Simulation summary

Os2Al3-type Ru2Al3(110) with one adsorbed Cl atom per cell, 155 Å² surface cell / PBEsol + Boltzmann transport (remark: the same calculation in r2SCAN missed its lab check on pure metals) / drift-momentum loss fraction 1 − p on electron scattering (specular = 0): 0.509 / thickness-normalized surface resistivity contribution, Δρ·t per surface, thick film, current-direction average: 25.19 μΩ cm nm / excess resistivity × film thickness per surface, thick-film limit, for current flow along [1-10]: 19.33 μΩ cm nm / excess resistivity × film thickness per surface, thick-film limit, for current flow along [001]: 31.07 μΩ cm nm / diffuse electron scattering cross section per defect: 18.1 Å² / Δ(ρt) relative to the clean surface, per defect per nm²: 8.95 μΩ cm nm